First-principles data

gaseous ZrH2Cl, name: chlorodihydridozirconium
functional: ωB97X-D3(BJ)
remark: a structure keeps a stray imaginary mode
Hirshfeld charge q(Zr): 0.60 e
net charge on each H atom from Hirshfeld population analysis: -0.20 e
Hirshfeld charge q(Cl): -0.21 e
Hirshfeld atomic spin population of zirconium: 0.98
Hirshfeld spin population on each H atom: 0.00
Hirshfeld atomic spin population of chlorine: 0.02

layered hexagonal (held flat) Al0.67Sc0.33N with B on 16.7% of the cation sites, clamped to the wurtzite phase's (0001) plane at -3% biaxial strain, one quasi-random Al24Sc16B8N48 cell
functional: r²SCAN
remark: not checked against measurements
cell parameter a: 3.124 angstrom
unit-cell parameter c: 5.065 angstrom

cubic Nb (space group Im3̄m, no. 229), free-standing (110) nanofilm (thickness 0.7 nm), 3-atomic-layer-thick film
functional: RPBE on rescaled r²SCAN geometries
Fermi-level DOS per atom: 1.32 states/(eV atom)

α-GeTe (space group R3m, no. 160), Au_Ge defect
functional: r²SCAN+rVV10 with HSE06 band edges
remark: this method missed its lab check
most positive stable charge: 0.00 e
lower limit of the stable charge states: -1 e